{"compound": "cubic Li", "space_group": "Im3̄m", "method": "rev-vdW-DF2", "density of states within about 0.2 eV of the Fermi energy [states/eV per atom]": 0.469, "mean carrier speed at the Fermi energy [10⁵ m/s]": 8.671, "arithmetic mean of the Voigt and Reuss shear moduli [GPa]": 5.13, "Young's modulus E in the Hill approximation [GPa]": 13.64, "stiffness matrix element C11 [GPa]": 15.09, "stiffness matrix element C12 [GPa]": 12.48, "lab value": "shear modulus 4.2 GPa (β (bcc, A2)), Young's modulus 11.7 GPa (bcc), C11 13.5 GPa (bcc, 298 K), C12 11.4 GPa (single crystal, 298 K, adiabatic)"}
{"compound": "monoclinic PtCo₃Ge₄", "space_group": "Pm", "method": "rSCAN", "remark": "doubtful", "density of states within about 0.2 eV of the Fermi energy [states/eV per atom]": 0.416}
{"compound": "cubic LiZnAuSn", "space_group": "F4̄3m", "system": "on the lattice of LiScAuSn", "method": "r²SCAN", "density of states within about 0.2 eV of the Fermi energy [states/eV per atom]": 0.239, "mean carrier speed at the Fermi energy [10⁵ m/s]": 10.94}
{"compound": "hexagonal Y₂TlP₃", "space_group": "P6̄m2", "method": "RPBE", "density of states within about 0.2 eV of the Fermi energy [states/eV per atom]": 0.274}
{"compound": "cubic LiPtAgGa", "space_group": "F4̄3m", "method": "PBEsol", "density of states within about 0.2 eV of the Fermi energy [states/eV per atom]": 0.323, "mean carrier speed at the Fermi energy [10⁵ m/s]": 10.01}
{"compound": "Rb", "space_group": "Im-3m", "method": "revPBE", "density of states within about 0.2 eV of the Fermi energy [states/eV per atom]": 0.883, "mean carrier speed at the Fermi energy [10⁵ m/s]": 7.387}
{"compound": "tetragonal TaMoCo₆", "space_group": "P4/mmm", "method": "WC", "density of states within about 0.2 eV of the Fermi energy [states/eV per atom]": 0.985, "largest single-site spin moment (m_max) [μB]": 0.000}
{"compound": "Hg4Sb", "space_group": "R-3m", "system": "at 1.5 GPa", "method": "PBE+D3(BJ)", "density of states within about 0.2 eV of the Fermi energy [states/eV per atom]": 0.368}
{"compound": "trigonal VSnS₂Se₂", "space_group": "P3m1", "system": "+1.6% biaxial strain in the (0001) plane", "method": "rev-vdW-DF2", "density of states within about 0.2 eV of the Fermi energy [states/eV per atom]": 0.504, "spin polarization near the Fermi level [%]": 79.22, "largest single-site spin moment (m_max) [μB]": 1.236, "strain energy [meV/atom]": 4.337, "average in-plane normal stress (+ tensile, − compressive) [GPa]": 1.782}
{"compound": "tetragonal TaWC₂", "space_group": "P4/mmm", "method": "PBE", "density of states within about 0.2 eV of the Fermi energy [states/eV per atom]": 0.397, "mean carrier speed at the Fermi energy [10⁵ m/s]": 8.343}
{"compound": "trigonal TaNbN₂", "space_group": "P3m1", "method": "r²SCAN", "density of states within about 0.2 eV of the Fermi energy [states/eV per atom]": 0.230, "mean carrier speed at the Fermi energy [10⁵ m/s]": 3.410}
{"compound": "orthorhombic Ta₂WCN₂", "space_group": "Amm2", "system": "+1.5% uniaxial strain along [010]", "method": "PBE", "density of states within about 0.2 eV of the Fermi energy [states/eV per atom]": 0.147, "strain energy [meV/atom]": 3.316, "σ (uniaxial, tension positive) [GPa]": 6.190}
{"compound": "Sn2SbTaO6", "space_group": "P4/mmm", "system": "at 8 GPa", "method": "PBEsol", "density of states within about 0.2 eV of the Fermi energy [states/eV per atom]": 0.221}
{"compound": "cubic LiPdAl₂", "space_group": "Fm3̄m", "method": "LDA", "density of states within about 0.2 eV of the Fermi energy [states/eV per atom]": 0.224, "mean carrier speed at the Fermi energy [10⁵ m/s]": 10.73}
{"compound": "TiSe₂", "system": "nanosheet, +1.2% biaxial strain in its plane", "method": "PBEsol", "density of states within about 0.2 eV of the Fermi energy [states/eV per atom]": 0.285, "strain energy [meV/atom]": 2.029, "mean normal membrane stress (tension positive) [N/m]": 0.815}
{"compound": "orthorhombic ZrSi₂C₂Sn", "space_group": "Imm2", "method": "PBE", "density of states within about 0.2 eV of the Fermi energy [states/eV per atom]": 0.447}
{"compound": "tetragonal SrNi₂As₂", "space_group": "I4/mmm", "system": "+2.4% biaxial strain in the (001) plane", "method": "r²SCAN", "density of states within about 0.2 eV of the Fermi energy [states/eV per atom]": 0.529}
{"compound": "orthorhombic Co₂Cu₂Al", "space_group": "Imm2", "system": "-0.5% uniaxial strain along [100]", "method": "optB88-vdW", "density of states within about 0.2 eV of the Fermi energy [states/eV per atom]": 0.663, "spin polarization near the Fermi level [%]": -36.84, "largest single-site spin moment (m_max) [μB]": 1.410}
{"compound": "hexagonal Ba₂Cu₂PSb", "space_group": "P6̄m2", "system": "+1% biaxial strain in the (0001) plane", "method": "PBE+D4", "density of states within about 0.2 eV of the Fermi energy [states/eV per atom]": 0.191}
{"compound": "tetragonal Co₂GaAl", "space_group": "P4/mmm", "system": "+1.6% biaxial strain in the (100) plane, other dimensions held", "method": "WC", "density of states within about 0.2 eV of the Fermi energy [states/eV per atom]": 0.567, "mean carrier speed at the Fermi energy [10⁵ m/s]": 2.473}
{"compound": "SnSiTe", "system": "nanosheet", "method": "WC", "density of states within about 0.2 eV of the Fermi energy [states/eV per atom]": 0.429}
{"compound": "orthorhombic MnFe₇", "space_group": "Cmmm", "system": "+1% biaxial strain in the (010) plane, other dimensions held", "method": "WC", "density of states within about 0.2 eV of the Fermi energy [states/eV per atom]": 0.958, "spin polarization near the Fermi level [%]": 45.34, "largest single-site spin moment (m_max) [μB]": 2.235}
{"compound": "bcc W", "method": "LDA+SOC", "density of states within about 0.2 eV of the Fermi energy [states/eV per atom]": 0.456, "mean carrier speed at the Fermi energy [10⁵ m/s]": 7.735}
{"compound": "tetragonal MnFePt₆", "space_group": "P4/mmm", "system": "on the lattice of MnFeNi6", "method": "BLYP", "density of states within about 0.2 eV of the Fermi energy [states/eV per atom]": 0.918, "spin polarization near the Fermi level [%]": -9.28, "largest single-site spin moment (m_max) [μB]": 3.225}